Computed values

gas-phase dissociative ionization e⁻ + RhCp(py) → RhCp + pyridine⁺ + 2 e⁻, py: pyridine / ωB97M-V//ωB97X-D3(BJ) (remark: not checked against measurements) / minimum energy thermochemically required for the reaction at 0 K 11.00 eV
the gas-phase dissociative electron attachment e⁻ + GeEtCl3 → GeEtCl2 + Cl⁻ / r2SCAN-D4//ωB97X-D3(BJ) (remark: not checked against measurements) / minimum energy thermochemically required for the reaction at 0 K 0.36 eV
the gas-phase dissociative electron attachment e⁻ + InMe2(tBu) → InMe(tBu)⁻ + CH3 / ωB97M-V//ωB97X-D3(BJ) (remark: not checked against measurements) / minimum energy thermochemically required for the reaction at 0 K 1.32 eV
dissociative ionization of gaseous W(CO)2(N2) by electron impact to give W(CO)(N2) + CO⁺ + 2 e⁻ / r2SCAN-D4//ωB97X-D3(BJ) (remark: not checked against measurements; a ground state's spin is unsure) / minimum energy thermochemically required for the reaction at 0 K 16.77 eV